Q: What does DFT (PBEsol) give for L12-ordered Fe₃Pt (under biaxial strain of -1.5% in the (111) plane)?
A: The total magnetic moment per atom is 2.0 Bohr magnetons per atom.
Experimentally, unstrained Fe3Pt (Cu3Au type, Pm-3m) has a saturation moment per atom of 2.24 μB (0 K, ordered state).